First-principles data

Pb4Se3Te in #12 | r²SCAN (remark: doubtful: the cell and its end members may not have kept one structure) | mixing energy relative to PbTe and PbSe in the Cmcm structure 14.99 meV atom⁻¹